First-principles data

We ran PBEsol ΔSCF on r2SCAN+rVV10 geometries on a surface Ru atom (bonded to 3 H and 9 Ru, and to Al of the adsorbate; 0.1 Å above the adsorbate-free surface's top heavy atom) beside intact adsorbed AlMeCl2 on Ru(0001), with a full layer of H in fcc hollows (coverage 0.99 per nm²) (remark: its lab check passed, but had no case like this) and found that its Ru 3d5/2 core-level binding energy relative to EF (calibrated against one experimental peak) is 279.73 eV and its Ru 3d5/2 core-level shift with respect to the substrate line is -0.26 eV.